r2SCAN gives Ta_{C} in 4H-SiC [No. 186] (site 2a, first coordination shell 4 × Si, average site–Si distance 1.89 Å) (remark: this charge state isn't settled) a Bader charge of the Ta atom in charge state +3 of 1.16 e.

r2SCAN+rVV10 predicts that Taᵢ in 2H-WS₂ [No. 194] has a Bader charge of the Ta atom in charge state +2 of 1.56 e and a Bader charge of the Ta atom in charge state -1 of 1.35 e.

r2SCAN gives interstitial Ta in zinc-blende GaAs [F-43m] a Bader charge of the Ta atom in charge state +2 of 1.10 e, a Bader charge of the Ta atom in charge state +1 of 0.97 e and a Bader charge of the Ta atom in charge state 0 of 0.88 e.

r2SCAN+rVV10 gives interstitial Ta in 1T-HfS2 [P-3m1] (remark: this charge state isn't settled) a Bader charge of the Ta atom in charge state +3 of 1.89 e.

r2SCAN gives Ta_{Al} in ordered Ga₀.₁₂₅Al₀.₈₇₅N [No. 8] (ordered alloy, Wyckoff position 4b, coordinated by 4 N at an average distance of 1.89 Å) a Bader charge of the Ta atom in charge state +2 of 2.56 e, a Bader charge of the Ta atom in charge state +1 of 2.20 e and a Bader charge of the Ta atom in charge state 0 of 1.81 e.

r2SCAN predicts that Ta on B's site in cubic BAs [F-43m] has a Bader charge of the Ta atom in charge state +2 of 1.47 e, a Bader charge of the Ta atom in charge state +1 of 1.37 e, a Bader charge of the Ta atom in charge state 0 of 1.27 e, a Bader charge of the Ta atom in charge state -1 of 1.19 e and a Bader charge of the Ta atom in charge state -2 of 1.13 e.

r2SCAN predicts that interstitial Ta in rutile TiO2 [P42/mnm] (remark: the guest may have taken a host atom's site) has a Bader charge of the Ta atom in charge state +5 of 3.07 e.

r2SCAN gives Ta_{B} in zincblende BP [No. 216] a Bader charge of the Ta atom in charge state +2 of 1.54 e, a Bader charge of the Ta atom in charge state +1 of 1.43 e and a Bader charge of the Ta atom in charge state 0 of 1.21 e.

r2SCAN gives interstitial Ta in InAl7N8 [Cm] (an ordered alloy) (remark: this charge state isn't settled) a Bader charge of the Ta atom in charge state +5 of 2.55 e, a Bader charge of the Ta atom in charge state +4 of 2.02 e, a Bader charge of the Ta atom in charge state +3 of 1.58 e, a Bader charge of the Ta atom in charge state +2 of 1.10 e, a Bader charge of the Ta atom in charge state +1 of 0.82 e and a Bader charge of the Ta atom in charge state 0 of 0.71 e.

r2SCAN gives Taᵢ in zeta-Nb₂O₅ (remark: the guest may have taken a host atom's site) a Bader charge of the Ta atom in charge state +5 of 3.10 e, a Bader charge of the Ta atom in charge state +3 of 3.06 e and a Bader charge of the Ta atom in charge state +1 of 3.05 e.

r2SCAN+rVV10 gives Ta_{Mo} in 2H-MoTe₂ a Bader charge of the Ta atom in charge state -1 of 1.27 e.

r2SCAN gives Ta on Al's site in ScAl7N8 [Cm] (an ordered alloy, on the 2a site with 4 N neighbours at a mean 1.91 Å) (remark: this charge state isn't settled) a Bader charge of the Ta atom in charge state 0 of 1.84 e and a Bader charge of the Ta atom in charge state -1 of 1.45 e.

r2SCAN gives Taᵢ in CaF₂ [No. 225] (remark: this charge state isn't settled) a Bader charge of the Ta atom in charge state -1 of 0.05 e.

r2SCAN predicts that Ta_{Ba} in tetragonal perovskite TiBaO₃ (remark: the perfect host is probably unstable at 0 K) has a Bader charge of the Ta atom in charge state +3 of 2.97 e.

r2SCAN predicts that Taᵢ in zincblende Ge₀.₅Si₀.₅ has a Bader charge of the Ta atom in charge state 0 of 0.70 e and a Bader charge of the Ta atom in charge state -1 of 0.62 e.

r2SCAN predicts that Taᵢ in c-BN (remark: the guest may have taken a host atom's site; may be far off, from a poor partition) has a Bader charge of the Ta atom in charge state +5 of 2.59 e and a Bader charge of the Ta atom in charge state +4 of 2.22 e.

r2SCAN gives Taᵢ in cubic Y₂O₃ [No. 206] a Bader charge of the Ta atom in charge state +5 of 2.89 e, a Bader charge of the Ta atom in charge state +4 of 2.54 e, a Bader charge of the Ta atom in charge state +3 of 2.07 e, a Bader charge of the Ta atom in charge state +2 of 1.54 e, a Bader charge of the Ta atom in charge state +1 of 1.22 e and a Bader charge of the Ta atom in charge state 0 of 0.92 e.

r2SCAN+rVV10 predicts that Ta_{In} in ordered In₀.₇₅Al₀.₂₅As [No. 215] (atomically ordered alloy) has a Bader charge of the Ta atom in charge state +2 of 1.59 e, a Bader charge of the Ta atom in charge state +1 of 1.46 e and a Bader charge of the Ta atom in charge state 0 of 1.29 e.

r2SCAN predicts that Ta_{Ga} in CuAu-I Ga₀.₅Al₀.₅As (atomically ordered alloy) has a Bader charge of the Ta atom in charge state +2 of 1.59 e, a Bader charge of the Ta atom in charge state +1 of 1.47 e and a Bader charge of the Ta atom in charge state 0 of 1.29 e.